Simulation summary

| compound | space group | theory | heat of formation [eV per atom] | observed |
|---|---|---|---|---|
| cubic BaTiO3 | Pm-3m | PBE | -3.09 | BaTiO3 (P4mm): formation enthalpy -3.4266 eV/atom (298 K) |